Calculated properties

BaMnSe3Zn in Cmcm, S_Se (6-fold site), 1 of 18 replaced; PBEsol+DMFT (remark: not the ground state); largest lasting moment of a d shell in the paramagnet 4.830 μB; largest instantaneous moment of a d shell 4.847 μB
MgSc3Ni2 in P4/mmm, (101) surface, 9.1 Å film; r²SCAN; density of states within about 0.2 eV of the Fermi level 0.878 states/eV per atom
URh2Ge2 in P4/nmm, (100) surface, 6.2 Å film; HSE (remark: not the ground state); magnetic moment 0.61 μB/atom
AuNi3Sb8 in R-3, neutral Sb_Au, 48-atom simulation cell, with respect to the elemental phases; AM05 (remark: doubtful: it includes the strain energy of another functional's geometry); formation energy 0.54 eV
KICl2 in R-3m, Br substituting for I, 1 in 7; GGA-PBEsol; substitution energy 0.24 eV
D022 Al3V in I4/mmm, Be_Al (site 2 of 2), 1 of 27 replaced; HSE12s; density of states within about 0.4 eV of the Fermi level 0.250 states/eV per atom
laurionite-type HIOSr; r²SCAN; theoretical smallest direct gap 4.537 eV
TlI3 in Pnma, (010) surface, 12.4 Å film; HSE; ionization potential 6.64 eV
Ba3O7Ta2 in I4/mmm, Nb_Ta, Nb doping level: 12.5%; r²SCAN; lattice constant a 4.083 Å; lattice constant c 21.69 Å; mean distance from the doped site to its 6 nearest neighbours 2.086 Å; change in volume per atom 0.173 %
Cu2Pt9W in P4/mmm, neutral Va_Pt (site 1 of 4), 48-atom host supercell; r²SCAN; mean outward shift of the defect site's first shell of neighbours -0.077 Å; largest shift of a host atom 0.104 Å
Mg4ScZn5 in P4/mmm, (1 0 1) surface plane, slab thickness = 12.8 Å; HISS; work function 3.86 eV
BaC2 in C2/c, (0 1 0) surface plane, slab thickness = 4.7 Å; HSE; ionization potential 5.08 eV